hybrid DFT (HSE06) predicts that orthorhombic Ge2AsP (Amm2, No. 38) (superlattice, 1/1 stacking) (remark: doubtful: it includes the strain energy of another functional's geometry) has a formation energy of 0.11 eV/atom.
MACE-MPA-0 (machine-learned potential) predicts that rhombohedral AlZnAu2Sc4 (R-3m, No. 166) has a volume of 19.5 Å³/atom.
hybrid DFT (HSE06) predicts that RbBaP (F-43m) has a formation energy of -0.70 eV/atom.
TM gives orthorhombic Rh3Ir3Hf4 (Cmme, No. 67) (superlattice, 2/2 stacking) a theoretical band gap of 0.00 eV.
hybrid DFT (HSE06) gives monoclinic TiHfN (P2/m, No. 10) a volume of 13.9 Å³/atom.
r2SCANh predicts that TiSnO4 (P2/c) (1 + 1 superlattice) has a theoretical band gap of 4.09 eV.
PBEsol+DMFT predicts that cubic IrRuTi2 (Fm-3m, No. 225) has a largest lasting moment of a d shell in the paramagnet of 0.159 μB, a largest instantaneous moment of a d shell of 1.572 μB and a mass enhancement of the quasiparticles of 1.147.
DFT-PBEsol gives tetragonal Cu2MgCa (P4/mmm, No. 123) a volume of 18.1 Å³/atom.
DFT (r2SCAN) predicts that tetragonal GaAlNb2Zr2 (P4mm, No. 99) (superlattice, 1/1 stacking) has a formation energy of -0.42 eV/atom.
DFT-PBEsol predicts that monoclinic CoSrBaGe (Pm, No. 6) (superlattice, 2/2 stacking) has a density of states within about 0.4 eV of the Fermi level of 1.059 states/eV per atom.
DFT (r2SCAN) gives rhombohedral BiEr2Se (R-3m, No. 166) (remark: doubtful: the cells may be in different spin or electronic states, so their differences needn't come from the stated change) a magnetic moment of 1.34 μB/atom.
DFT-PBEsol gives CaNiPdGeSi (P4/nmm) (1 + 1 superlattice) a volume of 16.3 Å³/atom.
PET-OMat-S (machine-learned potential) gives tetragonal FeMnNi2 (P4/mmm, No. 123) (superlattice, 1/1 stacking) (remark: not the ground state) a formation energy of -0.03 eV/atom.
DFT-PBEsol predicts that monoclinic Cu4PtNiLa2 (Pm, No. 6) (superlattice, 1/1 stacking) has a theoretical band gap of 0.00 eV.
DFT-PBEsol predicts that tetragonal CoRuSc4 (I422, No. 97) has a volume of 18.6 Å³/atom.
DFT-PBEsol predicts that ZnCdAs4 (P2221) (2 + 2 superlattice) has a mean distance from Zn to its 4 nearest neighbours of 2.537 Å.